With r2SCAN ΔSCF on r2SCAN+rVV10 geometries, we obtain for a C atom (in C4H12N2Si; bonded to 3 H and N; one of 3 alike) of the adsorbed product of the step O-SiH(NMe2)2* + H → O-SiH(NMe2)(NMeCH2)* + H2 (earlier: SiH(NMe2)3 binds at O-H and loses NMe2 as HNMe2) on α-cristobalite SiO₂(101) with 4.9 Q³ silanols/nm² (coverage 0.61 per nm²) (remark: its lab check passed, but had no case like this; the product may have lower forms) a core-level C 1s binding energy (from the vacuum level of the adsorbate-free surface, calibrated to one measured line) of 291.25 eV.